When strontium tin selenide (SrSnSe2) in Cm, monoclinic is calculated with GW (G₀W₀@r2SCAN), the calculated smallest valence-to-conduction band separation at the same k-point is 0.92 eV, the quasiparticle renormalization factor Z at the VBM is 0.76, the Z_CBM is 0.76, the calculated Eg (with SOC) is 0.86 eV and the calculated minimum direct band gap with spin-orbit coupling is 0.86 eV.
When Rb2Mo3O9(SeO3) in P63 is calculated with DFT-HSE06, the calculated smallest valence-to-conduction band separation at the same k-point is 3.81 eV and the calculated Eg (with SOC) is 3.77 eV.